Calculated properties

ordered Sn<sub>0.5</sub>Ge<sub>2.5</sub>N<sub>4</sub> [Pm], (001) in-plane biaxial strain of -1.2% / DFT (PBEsol) / volume: 12.8 Å³/atom
WSe2, sheet, +2% biaxial strain in its plane / DFT (PBE) / electron affinity: 3.85 eV
Ga1 In1 N3 Sc1 [Imm2] / DFT-LDA / electron effective mass: 0.21 m_e
La1 P2 Ru2 [I4/mmm], (110) in-plane biaxial strain of +2.4% / CHGNet 0.3.0 (machine-learned potential) / volume: 18.2 Å³/atom